Computed values

At the HISS+SOC level, a monoclinic lead selenate(001) slab (10.5 Å film) shows an EA of 3.64 eV.
According to GGA-PBEsol, the (100) surface of CsRbOsO4 in I-4 (6.6 Å film) has an EA of 2.38 eV.
According to r2SCAN+rVV10, a (001) slab of silver metaborate (AgBO₂) in #15 (5.7 Å film) has an EA of 3.91 eV.
According to r²SCAN, the (010) surface of Al5P4As in Cm (7.8 Å film) has an EA of 4.23 eV.
At the BEEF-vdW level, a Cd₃HgS₂Te₂(112̄0) slab in #156 (4.4 Å film) shows an EA of 3.83 eV.
At the BEEF-vdW level, the (001) surface of KTcO3 in P21/m (19.6 Å film) shows an EA of 2.99 eV.
At the HSE level, a BeCd₄SSe₄(112̄0) slab in #160 (4.1 Å film) shows an EA of 3.44 eV.
According to rVV10, the (010) surface of Ag2Se in Pnma (9.6 Å film) has an EA of 4.60 eV.